DFT results

At the HSE06-D3(BJ)//r2SCAN+rVV10 level, the reaction O-Ni(iPr-amd)* + H2 → O-NiH* + HiPr-amd (co-reactant's ligand exchange; following O-H* + Ni(iPr-amd)2 → O-Ni(iPr-amd)* + HiPr-amd; the grafted Ni is bonded to one O and one OH of the surface; iPr-amd = N,N'-diisopropylacetamidinato) on α-cristobalite SiO2(101) with 4.9 Q3 silanols (single Si-OH) per nm² (surface cell area 1.63 nm²) (remark: r2SCAN+rVV10 missed its lab check on barriers; a spin crossing wasn't calculated; the reference surface isn't in its lowest form; the reference surface relaxed to a lower form; the saddle may be that of another motion; the surface has already gained unpaired spins) shows an activation barrier from the adsorbed state of 1.02 eV.
At the HSE06-D3(BJ)//r2SCAN+rVV10 level, the reaction Cl* + H* → HCl(g) (recombinative desorption) at two top atoms that face each other across a trough (Ge-Cl and Sn-H) on otherwise H-covered Ge(110) (1.36 nm² cell) (remark: r2SCAN+rVV10 missed its lab check on barriers; no saddle was found) shows an energy barrier of 2.15 eV.
At the HSE06-D3(BJ)//r2SCAN+rVV10 level, the reaction O-H* + GaEt3 → O-GaEt2* + C2H6 (first ligand exchange) on InGaZnO4 (amorphous, OH coverage 6.9 nm⁻²) (1.16 nm² surface cell) (remark: r2SCAN+rVV10 missed its lab check on barriers; one patch of a glass that a learned potential made) shows an Ea (from the adsorbed state) of 0.66 eV, a transition-state energy relative to the separated reactants of -0.89 eV, a back-reaction barrier from the surface-bound products of 1.72 eV and an effective barrier with desorption included (largest climb from any state to a later one along the reaction path) of 0.66 eV.
According to r2SCAN+rVV10, the reaction W-O + H2S → W-SH + H-O of one molecule with one W-O bond in WO3 (amorphous) (for one representative 2.02 Å W–O bond, attacked W coordinated by 5 O, leaving O by 2 W, W–O–W angle 170°) (remark: barely checked against measurements; a learned potential made the glass; other bonds change too; its cells are open ones, with large voids; probably about 0.2 eV too low, to judge by coupled cluster on molecules; the search is unsure in glasses with a metal; the attacked bond doesn't fully break) has an activation energy relative to the molecule's lowest-energy state next to the bond of 1.14 eV.
At the rev-vdW-DF2//r2SCAN+rVV10 level, the etch step *HfBr2 + HBr(g) → *HfBr2-Br + H (on 1 O), where Br is shared with Hf (HBr splitting its H-Br bond; once the site has reacted with 2 HBr) on adsorbate-free m-HfO2(001) (surface unit cell of 1.06 nm²) (remark: not checked against measurements; the surface is metastable, as it has a lower form) shows an intrinsic activation energy (relative to the adsorbed reactant) of 0.06 eV, a transition-state energy relative to the separated reactants of -0.20 eV and a highest overall barrier between any state and a later state on the energy profile of 0.06 eV.
At the RPBE//r2SCAN+rVV10 level, the etch step (*Si)2GeCl2 → the surface without it + GeCl2(g) (GeCl2 leaving; once the site has reacted with 1 HCl) on Si0.5Ge0.5(100)-(2×1):Cl (one Cl per dimer atom) (at the Ge that starts bonded to Cl at 2.17, Cl at 2.19, Si at 2.41 and Si at 2.43 Å, whose 2.43 Å bond breaks, whose 2.41 Å bond breaks, 1.22 nm² cell) (remark: r2SCAN+rVV10 missed its lab check on barriers; includes the strain of a crowded layer; one random arrangement of the alloy) shows an activation energy Ea of 1.25 eV, a back-reaction barrier from an intermediate of 0.85 eV and an effective barrier (largest energy rise from an earlier to a later state along the pathway, including desorption) of 1.25 eV.
At the rev-vdW-DF2//r2SCAN+rVV10 level, the reaction O-H* + O-Hf(NEtMe)3* → (O)2Hf(NEtMe)2* + HNEtMe (later ligand exchange; following O-H* + Hf(NEtMe)4 → O-Hf(NEtMe)3* + HNEtMe; the grafted Hf is bonded to one O and one OH of the surface) on amorphous Ta2O5 surface bearing 4.7 OH groups per nm² (surface cell area 1.27 nm²) (remark: r2SCAN+rVV10 missed its lab check on barriers; may be largely strain; one patch of a glass that a learned potential made) shows an Ea from an intermediate of 0.08 eV, a reverse barrier height with respect to the products in their adsorbed state of 1.15 eV and an overall reaction barrier, maximum energy rise from any state to a subsequent state, including product desorption of 0.83 eV.
At the r2SCAN on r2SCAN+rVV10 geometries level, the reaction Si-O + CH3OH → Si-OCH3 + H-O of one molecule with one Si-O bond in porous organosilicate glass (SiCOH) with a CH3:Si ratio of 2:3 (Si27C18O45H54 model) (reaction at the bond whose TS lies lowest of those examined) (remark: barely checked against measurements; the glass is a bond-switching model; probably about 0.2 eV too low, to judge by coupled cluster on molecules) shows an activation energy relative to the molecule's lowest-energy state next to the bond of 1.10 eV.